{"compound": "initially bare monoclinic ZrO2 (-111) surface at a HF coverage of 5.3 nm⁻²", "system": "reaction HF(g) → HF(surface, split or whole), 1.33 nm² surface cell", "method": "HSE06//r2SCAN+rVV10", "remark": "not checked against measurements; a rebuilt layer, which a real surface needn't reach", "coverage-averaged reaction energy, 0 → this coverage [eV]": -1.61, "mean ΔE_rxn from 3.0 nm⁻² up to this coverage [eV]": -1.50}
{"compound": "H-adsorbed bixbyite-phase In2O3(111) (surface density 20.3 H nm⁻², no preadsorbed species)", "system": "reaction H(g) → H(surface), 1.78 nm² surface cell", "method": "RPBE//r2SCAN+rVV10", "remark": "not checked against measurements; a rebuilt layer, which a real surface needn't reach; electrons probably enter the slab's conduction band, so it's sensitive to the cell and method", "coverage-averaged reaction energy, 0 → this coverage [eV]": -2.27}